Computed values

## Br$_6$PdRb$_2$V [P4/mmm]
DFT (r2SCAN) results
largest atomic moment: 2.44 μB
magnetisation: 0.00 T
size of the spin polarisation at Fermi level: 0.0 %
lead of parallel spins over the best other order: -16 meV per magnetic atom

## Ag$_2$F$_6$MnPd [P4/mmm]
r2SCAN+U results
largest atomic moment: 4.11 μB
magnetisation: 0.00 T
lead of parallel spins over the best other order: -148 meV per magnetic atom